DD-PBE0 on HSE06 geometries gives gallium-site lithium paired with interstitial lithium in wurtzite GaN (charge 0, spin 1/2, about Cs symmetry, nucleus: Ga with 4 N at 1.91 to 1.97 Å and 1 Li at 2.62 Å, 1.97 Å from the atom with the most spin, mean of 2 alike) a ⁶⁹Ga quadrupole coupling constant of 20.3 MHz and a net spin within the atom's Voronoi cell of -0.004 electrons.
DD-PBE0 on HSE06 geometries gives oxygen-site carbon paired with gallium-site lithium in monoclinic Ga2O3 (charge +1, spin 1/2, on the Ga site with 6 O at a mean 2.00 Å and the O site with 4 Ga at a mean 2.01 Å, about Cs symmetry, nucleus: Ga with 3 O at 1.83 to 1.84 Å and 1 C at 2.01 Å, 2.01 Å from the atom with the most spin) (remark: this charge is never the stable one) a ⁶⁹Ga quadrupole coupling constant of -24.3 MHz and a net spin within the atom's Voronoi cell of 0.034 electrons.